Calculated properties

Ni2AuSn2 in P3m1 (6 GPa) was studied in PBEsol (remark: without LO-TO splitting), where its maximum zone-center phonon frequency (no LO-TO splitting) equals 261 1/cm. W3Ru5 in P-6m2 was studied in PET-OMAD-S (machine-learned potential) (remark: without LO-TO splitting), where its maximum zone-center phonon frequency (no LO-TO splitting) equals 238 1/cm. Zn6S5Te in Cm was studied in HSE06 (remark: without LO-TO splitting), where its maximum zone-center phonon frequency (no LO-TO splitting) equals 334 1/cm. Within r²SCAN, cesium hexachloroplumbate(IV) (Cs2PbCl6) in P-3m1 (remark: without LO-TO splitting) is found to have a maximum zone-center phonon frequency (no LO-TO splitting) of 267 1/cm. Within PBEsol, CuHg2BS4 in I-4 (remark: without LO-TO splitting) is found to have a maximum zone-center phonon frequency (no LO-TO splitting) of 614 1/cm. Within rigid-ion Morse (force field), GdCuO2 in P63/mmc (remark: doubtful: it relaxed to a cell whose proportions differ from the given one's by over 8%; without LO-TO splitting) is found to have a maximum zone-center phonon frequency (no LO-TO splitting) of 776 1/cm. Within PBEsol, Ti2TaNbCu8 in C2/m (under biaxial strain of -2% in the (010) plane) (remark: without LO-TO splitting) is found to have a maximum zone-center phonon frequency (no LO-TO splitting) of 309 1/cm. Within HISS, MnNi2Al in Fm-3m (remark: doubtful; without LO-TO splitting) is found to have a maximum zone-center phonon frequency (no LO-TO splitting) of 309 1/cm.